interstitial F near the interface of HfO2/SiO2 on Si(001) (model 2), 0.2 Å into the amorphous SiO2 from interface 3, the second interface of SiO2 with HfO2, bonded to 1 Hf at charge -1 by HSE06 (remark: one site in one model; shallow levels aren't counted) → stable charge across the gap of Si -1 e
regular Si-Si bond with an added O atom near the SiO$_2$/Si(001) interface, 0.2 angstroms inside the SiO$_2$ (amorphous) from interface 2 by HISS (remark: one site in one model; shallow levels aren't counted) → stable charge across the gap of Si 0.00 e
Hf on Si's site near the interface of Hf0.5Zr0.5O2/SiO2 on Si(001), 1.5 Å into the amorphous SiO2 from interface 2, the first interface of SiO2 with Hf0.5Zr0.5O2, at a site bonded to 4 O by r²SCAN (remark: one site in one model; shallow levels aren't counted) → stable charge across the gap of Si 0.00 e